- reaction Ir(cod)(Cp)* → Ir(cyclo[CCH2CH2CHCHCH2CH2CH])(Cp)* + H* on Ir(211) precovered with 7.7 NH per nm², 1.82 nm² cell, cod: 1,5-cyclooctadiene: rev-vdW-DF2 carbon-hydrogen distance in the activated complex (bond being broken) 1.51 Å, imaginary frequency of the transition state (magnitude, rigid slab) 882 cm⁻¹, q_Bader(ads) at the TS -0.03 e, zero-point energy correction to the forward activation energy -0.18 eV
- bond-breaking step (CH3)2NNH2* → CH3N(CH2)NH2* + H* on fluorine-precovered molybdenum (110), 10.7 F nm⁻², 1.12 nm² cell: rev-vdW-DF2 (remark: the layer has a lower arrangement that the search missed; the barrier may be too high, as the path starts above the reactants' lowest state; the layer rearranges into a higher form than its reference, and a lower one may exist) carbon-hydrogen distance in the activated complex (bond being broken) 1.46 Å, imaginary frequency of the transition state (magnitude, rigid slab) 947 cm⁻¹, q_Bader(ads) at the TS -0.11 e, zero-point energy correction to the forward activation energy -0.18 eV
- dissociation of adsorbed acac into adsorbed CH3C(O)CHC(CH2)O and H on Rh(100), acac: acetylacetonate: rev-vdW-DF2 carbon-hydrogen distance in the activated complex (bond being broken) 1.43 Å, imaginary frequency of the transition state (magnitude, rigid slab) 795 cm⁻¹, q_Bader(ads) at the TS -0.85 e, zero-point energy correction to the forward activation energy -0.12 eV
- CH3N(CH2)CH3* → CH3N(CH)CH3* + H* step on the (101) face of Al/Cu-terminated θ-CuAl2: rev-vdW-DF2 carbon-hydrogen distance in the activated complex (bond being broken) 1.76 Å, imaginary frequency of the transition state (magnitude, rigid slab) 611 cm⁻¹, q_Bader(ads) at the TS -0.72 e, zero-point energy correction to the forward activation energy -0.19 eV